* CoPt₃Al₄ [No. 146]: DFT-LDA DOS near E_F (about ±0.4 eV) 0.540 states/eV per atom
* Rh₄Ni [No. 166]: DFT (PBEsol) transverse sound velocity v_t of the polycrystalline aggregate 3.601 km s⁻¹, Debye temperature from elastic constants 507.3 K
* Mn₂FeGe [No. 123], substitutional titanium on the manganese site, 1 out of 16: DFT (PBEsol) substitution energy -0.63 eV
* La₄Cs₄Se₃STe₄ [No. 160]: DFT (PBEsol) ε(0) 13.1